First-principles data

formula & symmetry & system & theory & remark & result \\
\hline
M'-LuTaO4 & P2/c & (010) surface, 5.4 Å film & DFT (r2SCAN) & doubtful: it includes the strain energy of another functional's geometry & surface formation energy 0.74 J m-2 \\
monoclinic ordered BiSbSe$_{1.5}$Te$_{0.5}$S & Pm & - & PET-MAD-S 1.6+D3(BJ) (machine-learned potential) & - & E$_{f}$ -0.34 eV/atom \\